Calculated properties

* diamond cubic Si (Fd-3m), Pt on Si's site next to interstitial Li, charge -1, spin 1, about Cs symmetry, nucleus: Si with 4 Si at 2.36 Å, 5.96 Å from the atom with the most spin, mean of 4 alike: hybrid DFT (HSE06) (remark: the ground state is unsure; sensitive to the k-mesh; the isotropic part lacks core polarization) isotropic ²⁹Si hyperfine coupling a -16.8 MHz, axial ²⁹Si hyperfine coupling b (A∥ = a + 2b) -1.80 MHz
* 4H-SiC, S-vacancy pair (S<sub>C</sub>–V<sub>Si</sub>), 4H polytype, charge +1, spin 3/2, on the hexagonal site of Si and the quasi-cubic site of C, about Cs symmetry, nucleus: Si with 4 C at 1.85 to 1.89 Å, 1.85 Å from the atom with the most spin, mean of 2 alike: DD-PBE0 on HSE06 geometries (remark: a state with opposed spins is lower; the ground state is unsure; the isotropic part lacks core polarization) isotropic ²⁹Si hyperfine coupling a 10.0 MHz, axial ²⁹Si hyperfine coupling b (A∥ = a + 2b) 0.15 MHz